Computed values

A small electron polaron in indium gallium oxide (In3GaO6) (No. 206) was studied in r²SCAN (remark: no self-trapped carrier was found), where its trapping energy equals 0.00 eV.
Within HSE06, Co migration by the interstitial mechanism in BAs (F-43m) (zinc-blende, charge 0, unpaired electrons: 1) is found to have a migration barrier (in all three dimensions) of 1.40 eV.
An Au self-interstitial in yttrium gold sulfide (YAuS2) (No. 166) was studied in DD-RSH-CAM, where its transition level above valence band (+1/-1) equals 2.58 eV and its transition level below conduction band (+1/-1) equals 0.80 eV.
The (021) surface of Ba2VN3 (Cmce) (ending in Ba over N, Ba, N, V, N and BaN2) was studied in r²SCAN, where its outer atoms move out from slab middle (Ba) equals -0.16 Å.
The (100) surface plane of intermetallic Mg5Zn (No. 123) (terminated by Mg2Zn over 3 Mg and, on the other side, terminated by 3 Mg over Mg2Zn) was studied in r²SCAN, where its mean surface energy equals 0.86 J/m² and its mean tensile surface stress averaged over directions equals 0.9 N/m.
The (001) surface plane of In2AsP (No. 115) (terminated by a half-occupied layer of In over As, from the bulk band edges) was studied in r2SCAN+rVV10, where its electron affinity equals 4.22 eV.
Within r²SCAN, the complex formed by Si substituting for Zn and F substituting for O in zinc(II) oxide is found to have a lowest energy found relative to the nearest pair (charge +3, 3.23 Å apart) of -0.61 eV, a lowest energy found relative to the nearest pair (charge +3, 3.79 Å apart) of -0.70 eV and a lowest energy found relative to the nearest pair (charge +3, 4.57 Å apart) of -0.78 eV.
The (001) surface of CuNb3O8 (P21/c) (ending in O over O, from the bulk band edges) was studied in HSE06, where its ionization energy equals 7.35 eV.
A neutral Ta vacancy in Ta6Ba3Si4O26 (No. 189) (tantalum chemical potential at its upper limit) was studied in r²SCAN, where its unrelaxed formation energy equals 21.12 eV and its change of net moment equals 1 μB.
A H interstitial in silver zinc vanadium oxide (AgZnVO4) (No. 82) was studied in r2SCAN with HSE06 band edges, where its unpaired electrons (charge +1) equals 0.00, its unpaired electrons (charge 0) equals 1 and its unpaired electrons (charge -1) equals 0.00.
The (001) surface plane of SrCo2P2O8 (No. 2) (terminated by O over Co) was studied in r2SCAN+U, where its filled surface states above valence top equals 0.66 eV and its tensile surface stress averaged over directions equals -0.5 N/m.
Interstitial H in BeCdGe2P4 (I-4) was studied in HSE06, where its transition level above valence band (+1/-1) equals 1.17 eV and its transition level below conduction band (+1/-1) equals 0.55 eV.
The (010) surface plane of calcium strontium orthosilicate (No. 11) (terminated by O over SrCaSiO2, from the bulk band edges) was studied in HSE06, where its electron affinity equals 1.48 eV.
In substituting for Sn in tin(II) oxide carbodiimide (No. 56) was studied in r2SCAN with HSE06 band edges (remark: further charges may be stable), where its transition level above valence band (0/-1) equals 0.50 eV and its transition level below conduction band (0/-1) equals 1.49 eV.
The (11-1) surface of Ca5(BO3)3F (Cm) (ending in Ca over O and, on the other side, ending in Ca2OF over O) was studied in r²SCAN, where its mean surface energy equals 0.90 J/m², its empty surface states below conduction bottom equals 1.00 eV and its mean tensile surface stress averaged over directions equals -0.1 N/m.
The complex formed by C substituting for O and Al substituting for Zr in monoclinic zirconium oxide was studied in HSE06 (remark: the host may rearrange around Al_Zr–C_O(+5); Al_Zr–C_O(+5) may not be converged; C_O(+6) may not be converged), where its binding energy (positive if they attract) (Al_Zr(-1) + C_O(+6) → Al_Zr–C_O(+5)) equals 2.76 eV.